* ZnGeO3 (space group Pnma), In substituting for Ge, 1 in 8: r²SCAN lattice parameter along the a axis 5.124 Å, cell length b 7.421 Å, cell length c 5.032 Å, doped-site bond distance d$_{avg}$, averaged over the 6 nearest neighbours 2.105 Å, ΔV$_{atom}$/V$_{atom}$ 3.279 %
* Ba2TiFeO6 (space group Fm-3m), Mo substituting for Ti, 1 in 4: r²SCAN lattice parameter along the a axis 7.992 Å, doped-site bond distance d$_{avg}$, averaged over the 6 nearest neighbours 1.917 Å, ΔV$_{atom}$/V$_{atom}$ 1.877 %
* Cs4HCl2Br (space group P2/m), Ba substituting for Cs (next to 2 Br, 3 Cl and 1 H), 1 in 16: r²SCAN lattice parameter along the a axis 8.573 Å, cell length b 4.885 Å, cell length c 8.616 Å, doped-site bond distance d$_{avg}$, averaged over the 6 nearest neighbours 3.094 Å, ΔV$_{atom}$/V$_{atom}$ -1.142 %
* Mg$_{2}$PtSr (space group Cmcm, #63): r²SCAN lattice parameter along the a axis 4.340 Å, cell length b 11.27 Å, cell length c 8.148 Å, density 5.524 g/cm^3, mean nearest-neighbour distance 2.853 Å, shortest interatomic distance 2.744 Å
* Ge5Te6 (space group C2/m), In substituting for Ge (site 2 of 3), 1 in 15: r²SCAN+rVV10 lattice parameter along the a axis 7.063 Å, cell length b 4.079 Å, cell length c 21.07 Å, doped-site bond distance d$_{avg}$, averaged over the 6 nearest neighbours 2.971 Å, ΔV$_{atom}$/V$_{atom}$ 1.107 %
* AlB$_{4}$Ti$_{3}$ (space group Pmmm, #47): r²SCAN lattice parameter along the a axis 3.030 Å, cell length b 3.291 Å, cell length c 8.227 Å
* GeHf$_{2}$ (space group I4/mcm, #140): r²SCAN lattice parameter along the a axis 6.594 Å, cell length c 5.269 Å; vs measured: a = 6.574, c = 5.361 Å (CuAl2 type)
* Hf$_{4}$MgS$_{8}$ (space group C2/m, #12): r²SCAN lattice parameter along the a axis 12.43 Å, cell length b 7.201 Å, cell length c 8.742 Å